First-principles data

Within r2SCAN+rVV10, polar Pca2₁ Hf0.5Zr0.5O2 containing Be on 3.12% of cation sites together with compensating O-site vacancies on 1.56% of O sites (epitaxially strained to the (001) plane of the polar phase at -2% biaxial strain, in its own lowest-energy orientation, single Zr16Hf15BeO63 SQS) is found to have an average Bader charge of Be of 1.76 e, an average Bader charge of Hf of 2.73 e, an average Bader charge of Zr of 2.69 e and an average Bader charge of O of -1.36 e.
polar Pca2₁ ZrO2 containing Be on 3.12% of cation sites together with compensating O-site vacancies on 1.56% of O sites (epitaxially strained to the (111) plane of the polar phase at -2% biaxial strain, in its own lowest-energy orientation, single Zr31BeO63 SQS) was studied in r2SCAN+rVV10, where its average Bader charge of Be equals 1.76 e, its average Bader charge of Zr equals 2.68 e and its average Bader charge of O equals -1.35 e.